1. Hg1 Mg2 Te3 [No. 36]: DFT-r2SCAN computed VBM–CBM gap 1.82 eV
2. C3 Hf4 O1 [No. 65], (201) facet, slab: large: RPBE H adsorption energy (RPBE) -0.04 eV
3. Cr4OsGaC2 [P-6m2], neutral Ga vacancy, Ga-rich: DFT-r2SCAN formation energy E_f 1.38 eV
4. Li12 Pa3 Pt1 Se16 [No. 5]: DFT-r2SCAN crystallographic density Dx 5.35 g/cc, decomposition energy (negative if stable) 46 meV per atom, cohesion energy 3.97 eV per atom
5. Cu1 In3 P2 Te2 [No. 115]: r2SCAN+rVV10 crystallographic density Dx 5.46 g/cc, decomposition energy (negative if stable) 12 meV per atom, cohesion energy 3.35 eV per atom
6. Ti2TaWB4 [Pmm2]: DFT-r2SCAN formation energy from the elements -0.87 eV per atom
7. B16 Ge1 Pt15 [No. 8]: DFT-r2SCAN mean atomic volume 11.7 Å^3/atom
8. Sr2CuTeO6 [I4/m]: r2SCAN+rVV10 crystallographic density Dx 6.19 g/cc, decomposition energy (negative if stable) -16 meV per atom, cohesion energy 4.85 eV per atom
9. In2 Rh3 Tb1 [No. 164]: DFT-r2SCAN K0 150 GPa
10. 1T-TiTe2 [No. 164]: r2SCAN+D4 Wulff shape elongation 1, flatness of the minimum-surface-energy crystal shape 3.42, surface area fraction of the dominant form on the equilibrium crystal shape 57 %, mean specific surface energy of the Wulff polyhedron 0.30 J/m^2, E_form (5 nm NP) -0.749 eV per atom, Wulff shape sphericity Ψ 0.73
11. rhombohedral Sb, (0001) facet: r2SCAN+rVV10 surface formation energy 0.30 J/m^2
12. Tl4V2O7 [P-3m1]: DFT-HSE06 computed VBM–CBM gap 3.44 eV
13. Bi3 O1 Te3 [No. 176], (10-11) facet: r2SCAN+rVV10 surface formation energy 0.32 J/m^2
14. Be1 Cd1 Se2 [No. 33]: r2SCAN+rVV10, Reuss's bound at 300 K r2SCAN-calculated K_Reuss at 300 K 63.6 GPa
15. Pd2SnAs [P21/c]: DFT-r2SCAN magnetic moment 0.00 μB per atom
16. Na4 O4 Pb1 [No. 2]: DFT-r2SCAN magnetic moment 0.00 μB per atom
17. ZrFe3Si2 [C2/m]: DFT-r2SCAN shear modulus 75 GPa, tensile modulus 193 GPa
18. ScZr3O [Pm-3m], interstitial He: DFT-r2SCAN interstitial helium binding energy -2.31 eV, V(host + one He atom) − V(host) 5.7 Å3, change in total cell magnetisation on addition of one helium atom 0.00 Bohr magnetons
19. 8H-SiC, copper substituting for silicon: r2SCAN, against HSE06's band edges donor level below the CBM 2.15 eV, acceptor ionization energy ΔEA from the valence band edge 1.51 eV, distance of the deepest charge transition level from the closer band edge 1.15 eV, defect-related photoluminescence (PL) peak energy 1.30 eV, classical capture barrier 2.08 eV
20. Ca17 O27 Sn1 Sr9 [No. 160]: DFT-r2SCAN magnetic moment 0.00 μB per atom
21. Ga1 Ho1 [No. 221], (111) facet: DFT-r2SCAN vacuum work function 3.68 eV
22. Hf2TaC3 [Pnma], interstitial F: DFT-r2SCAN (remark: with one C atom pushed out of its site, with the framework broken) interstitial fluorine binding energy -0.64 eV
23. Cu2 Ge1 Te4 Zn1 [No. 82], nitrogen interstitial: r2SCAN, against HSE06's band edges distance of the deepest charge transition level from the closer band edge 0.08 eV
24. C15 HfW2 [Fd-3m], (331) surface: DFT-r2SCAN surface formation energy 3.41 J/m^2